MS-PBEl predicts that ZnMgSr2 (space group Cmmm, orthorhombic) has a volume per atom of 34.3 Å³/atom.
hybrid DFT (HSE06) predicts that SnCaF6 (space group Fm-3m, cubic) has a volume per atom of 18.8 Å³/atom.
LDA (VWN) predicts that AuHf (space group P4/mmm, tetragonal) has a density of electronic states g(E) within roughly 0.2 eV on either side of the Fermi level of 1.029 states/eV per atom and an average Fermi velocity of 5.334 10⁵ m/s.
r²SCAN+SOC gives Zn3HgCd2Te6 (space group P3m1, trigonal) a volume per atom of 31.8 Å³/atom.
r²SCAN+SOC gives Ir2LaB2C (space group I4/mmm, tetragonal) a volume per atom of 13.1 Å³/atom.
hybrid DFT (HSE06) predicts that Pd3W (space group I4/mmm, tetragonal) (+2% uniaxial strain along [110]) has a lowest zone-centre optic mode frequency (negative when imaginary) of 106.9 cm⁻¹.
v2-sregTM predicts that Ga2ZnMgSr (space group I-4m2, tetragonal) has a density of electronic states g(E) within roughly 0.2 eV on either side of the Fermi level of 0.397 states/eV per atom.
DFT (r2SCAN) predicts that Ni5CoRu4 (space group P2/m, monoclinic) (remark: doubtful) has a S-wave velocity of the polycrystalline material of 3.404 km/s and a Debye temperature Θ_D from the average sound velocity of 492.9 K.
MVS predicts that AlNbO4 (space group Cmmm) has a computed E_g of 2.10 eV.
DFT (PBEsol) predicts that Rb4Al3GaSi2Ge2 (space group Imm2) has a G_Hill of 22.57 GPa, a Hill Young's modulus E_H of 54.88 GPa, a highest zone-center phonon frequency of the computed cell of 431.2 cm⁻¹, a mixing energy relative to Rb2Ga2SiGe and Rb2Al2SiGe in the P-6m2 structure of 2.841 meV/atom, a ν_VRH of 0.216 and a longitudinal wave velocity of the polycrystalline aggregate of 4.396 km/s.
rVV10 predicts that Hf2TiS4Se2 (space group P-3m1, trigonal) has a lowest zone-centre optic mode frequency (negative when imaginary) of -51.66 cm⁻¹.
DFT (r2SCAN) predicts that Ca6SSe5 (space group C2/m) has a hole effective mass m_h* harmonically averaged over directions of 0.445 m₀ and a highest zone-center phonon frequency of the computed cell of 260.7 cm⁻¹.